First-principles data

Q: What does r²SCAN give for a Zn atom (with a share of the trapped electrons; neighbours O at 2.01 and 2.12 Å; nearest metal Zn at 2.44 Å; 1.78 Å from the defect) at an O vacancy (charge 0; the missing O was bonded to 1 Ga and 2 Zn; nearest metals Zn at 1.8 Å, Zn at 2.4 Å, Ga at 3.5 Å, Zn at 3.6 Å and Zn at 3.6 Å) in InGaZnO4 with an amorphous structure (remark: a learned potential made the glass; it may ionize in a larger cell; includes a lasting rearrangement of the glass)?
A: The sphere-projected s population difference for the same atom (defective minus defect-free) is 0.20.